Calculated properties

Compound; Symmetry; System; Method; Result
half-Heusler RuVSb; -; iridium-for-ruthenium substitution, sublattice concentration 1/8; r2SCAN; "cell parameter a 6.012 Å; average nearest-neighbor distance at the 8-coordinate dopant site 2.624 Å; atomic volume change ΔΩ/Ω0 0.250 %"
PtCoSr2O6; I4/m, #87; -; PBEsol; "cell parameter a 5.246 Å; lattice parameter c 8.500 Å; crystal density 7.458 g/cm3; mean nearest-neighbour (NN) spacing 2.034 Å; shortest nearest-neighbor distance 1.838 Å"
CuCaBN; P4/nmm, #129; -; r2SCAN; "cell parameter a 3.519 Å; lattice parameter c 7.881 Å"
molybdenum monophosphide; P3m1, #156; tungsten-for-molybdenum substitution, sublattice concentration 1/18; r2SCAN; "cell parameter a 3.235 Å; lattice parameter c 3.183 Å; average nearest-neighbor distance at the 6-coordinate dopant site 2.454 Å; atomic volume change ΔΩ/Ω0 0.016 %"
Ga3InBa2Ge4; P-4m2, #115; -; r2SCAN; "cell parameter a 4.877 Å; lattice parameter c 10.10 Å"
CdHgMgTe3; P3m1, #156; -; r2SCAN; "cell parameter a 4.624 Å; lattice parameter c 22.59 Å"
NiBa3O4; R-3c, #167; gallium-for-nickel substitution, sublattice concentration 1/4; r2SCAN; "cell parameter a 7.856 Å; lattice parameter c 16.63 Å; average nearest-neighbor distance at the 3-coordinate dopant site 1.774 Å; atomic volume change ΔΩ/Ω0 0.458 %"
Sr3CaZn2; P4/mmm; -; r2SCAN; "cell parameter a 3.928 Å; lattice parameter c 13.89 Å"
Cu2CaSrP2; P-3m1, #164; -; r2SCAN; "cell parameter a 4.058 Å; lattice parameter c 8.191 Å"
Ti10Ge7; P-31m, #162; vanadium-for-titanium substitution (site 2 of 3), sublattice concentration 1/20; r2SCAN; "cell parameter a 7.658 Å; lattice parameter c 5.290 Å; average nearest-neighbor distance at the 8-coordinate dopant site 2.674 Å; atomic volume change ΔΩ/Ω0 -0.743 %"
MgBa3O; Pm-3m, #221; lithium-for-magnesium substitution, sublattice concentration 1/8; r2SCAN; "cell parameter a 5.594 Å; average nearest-neighbor distance at the 12-coordinate dopant site 3.977 Å; atomic volume change ΔΩ/Ω0 0.240 %"
Sc4GeAsTe2; P2/m, #10; aluminum-for-arsenic substitution, sublattice concentration 1/4; r2SCAN; "cell parameter a 6.943 Å; cell parameter along the b axis 4.013 Å; lattice parameter c 7.084 Å; average nearest-neighbor distance at the 6-coordinate dopant site 2.780 Å; atomic volume change ΔΩ/Ω0 0.802 %"